We ran MACE-MPA-0 (machine-learned potential) on AgInGeO4 in I-4 and found that its shear modulus (VRH average) is 16.91 GPa, its E_VRH is 46.16 GPa, its elastic constant C11 is 80.24 GPa, its elastic constant C12 is 47.30 GPa, its elastic constant C13 is 49.67 GPa and its elastic constant C33 is 63.83 GPa. When TiBa6O8 in Fm-3m is calculated with PET-MAD-S 1.6+D3(BJ) (machine-learned potential), the shear modulus (VRH average) is 43.26 GPa, the E_VRH is 111.1 GPa, the elastic constant C11 is 151.3 GPa, the elastic constant C12 is 53.25 GPa, the elastic constant C44 is 39.80 GPa and the Poisson's ratio (Voigt–Reuss–Hill average) is 0.284. When MgSr2N6C6O6 in R-3 is calculated with MACE-MPA-0 (machine-learned potential), the shear modulus (VRH average) is 33.53 GPa, the E_VRH is 87.05 GPa, the elastic constant C11 is 191.0 GPa, the elastic constant C12 is 47.51 GPa, the elastic constant C13 is 32.73 GPa and the elastic constant C33 is 87.72 GPa. We ran GGA-PBEsol on Ga7InSb8 in F-43m and found that its shear modulus (VRH average) is 26.96 GPa, its E_VRH is 68.46 GPa, its elastic constant C11 is 76.02 GPa, its elastic constant C12 is 36.26 GPa, its elastic constant C44 is 33.07 GPa and its maximum phonon frequency at Γ (simulation cell) is 210.6 cm⁻¹. When Mg2ZnIn2Se6 in P1 is calculated with GGA-PBEsol, the shear modulus (VRH average) is 15.68 GPa, the E_VRH is 40.73 GPa, the maximum phonon frequency at Γ (simulation cell) is 318.5 cm⁻¹, the mixing enthalpy with respect to R3 Zn3In2Se6 and R3 Mg3In2Se6 is 1.457 meV/atom, the Poisson's ratio (Voigt–Reuss–Hill average) is 0.299 and the longitudinal wave velocity of the polycrystalline aggregate is 3.434 km s⁻¹. We ran Stillinger-Weber (force field) on Hg2Cd3S2Te3 in Imm2 and found that its shear modulus (VRH average) is 21.95 GPa, its E_VRH is 57.23 GPa, its Poisson's ratio (Voigt–Reuss–Hill average) is 0.304, its longitudinal wave velocity of the polycrystalline aggregate is 3.443 km s⁻¹, its polycrystalline shear wave velocity is 1.828 km s⁻¹ and its elastic Debye temperature θD is 195.8 K. We ran r²SCAN on scheelite-type CaMoO4 in I41/a and found that its shear modulus (VRH average) is 41.18 GPa, its E_VRH is 106.4 GPa, its elastic constant C11 is 151.3 GPa, its elastic constant C12 is 66.06 GPa, its elastic constant C13 is 50.04 GPa and its elastic constant C33 is 133.8 GPa. Experiment gives it a shear modulus of 40 GPa (tetragonal, single crystal, 298 K, Hill average of single-crystal constants, adiabatic, ultrasonic pulse), a Young's modulus of 103 GPa, a C11 of 144 GPa (single crystal, 293 K), a C12 of 66.4 GPa (tetragonal, single crystal, 298 K), a C13 of 48.43 GPa (single crystal) and a C33 of 126 GPa (single crystal, 293 K). When Sc2SiO5 in I41/amd is calculated with PET-MAD-S 1.6 (machine-learned potential), the shear modulus (VRH average) is 92.53 GPa, the E_VRH is 235.7 GPa, the elastic constant C11 is 350.1 GPa, the elastic constant C12 is 123.5 GPa, the elastic constant C13 is 110.2 GPa and the elastic constant C33 is 218.2 GPa. We ran GGA-PBEsol on In2Al5As4Bi3 in R3m and found that its shear modulus (VRH average) is 22.98 GPa, its E_VRH is 59.96 GPa, its elastic constant C11 is 84.44 GPa, its elastic constant C12 is 36.35 GPa, its elastic constant C13 is 30.36 GPa and its elastic constant C33 is 96.87 GPa. We ran PET-OMat-S (machine-learned potential) on Cu3Co3La3Ca2Li in C2 and found that its shear modulus (VRH average) is 18.06 GPa, its E_VRH is 47.42 GPa, its maximum phonon frequency at Γ (simulation cell) is 290.8 cm⁻¹, its mixing enthalpy with respect to Amm2 CaLaCoCu and Amm2 LiLaCoCu is 8.580 meV/atom, its Poisson's ratio (Voigt–Reuss–Hill average) is 0.313 and its longitudinal wave velocity of the polycrystalline aggregate is 3.454 km s⁻¹. When VW2Mo5 in I4/mmm is calculated with PET-OMat-S (machine-learned potential), the shear modulus (VRH average) is 114.5 GPa, the E_VRH is 298.7 GPa, the elastic constant C11 is 401.8 GPa, the elastic constant C12 is 201.3 GPa, the elastic constant C13 is 159.4 GPa and the elastic constant C33 is 446.3 GPa. We ran PET-MAD-S 1.6 (machine-learned potential) on Be4Zn4S5Se3 in P3m1 and found that its shear modulus (VRH average) is 43.14 GPa, its E_VRH is 109.1 GPa, its elastic constant C11 is 135.0 GPa, its elastic constant C12 is 52.57 GPa, its elastic constant C13 is 39.06 GPa and its elastic constant C33 is 165.8 GPa. When Ca4Mn4Sn3Ge in I4mm is calculated with MACE-MPA-0 (machine-learned potential) (remark: not the ground state), the shear modulus (VRH average) is 22.73 GPa, the E_VRH is 57.42 GPa, the elastic constant C11 is 72.15 GPa, the elastic constant C12 is 22.75 GPa, the elastic constant C13 is 29.17 GPa and the elastic constant C33 is 57.81 GPa. When MgV2S4O2 in Cm is calculated with PET-OMAD-S (machine-learned potential), the shear modulus (VRH average) is 12.99 GPa, the E_VRH is 32.23 GPa, the maximum phonon frequency at Γ (simulation cell) is 771.5 cm⁻¹, the Poisson's ratio (Voigt–Reuss–Hill average) is 0.241, the longitudinal wave velocity of the polycrystalline aggregate is 3.676 km s⁻¹ and the polycrystalline shear wave velocity is 2.148 km s⁻¹. When Zr2CTe in P6_3/mmc is calculated with PET-MAD-S 1.6 (machine-learned potential), the shear modulus (VRH average) is 89.49 GPa, the E_VRH is 218.2 GPa, the elastic constant C11 is 237.6 GPa, the elastic constant C12 is 65.32 GPa, the elastic constant C13 is 79.91 GPa and the elastic constant C33 is 241.9 GPa. We ran GGA-PBEsol on Ga3AlN2P2 in Cm and found that its shear modulus (VRH average) is 63.09 GPa, its E_VRH is 160.7 GPa, its Poisson's ratio (Voigt–Reuss–Hill average) is 0.274, its HV (empirical estimate) is 9.527 GPa, its longitudinal wave velocity of the polycrystalline aggregate is 6.733 km s⁻¹ and its polycrystalline shear wave velocity is 3.758 km s⁻¹.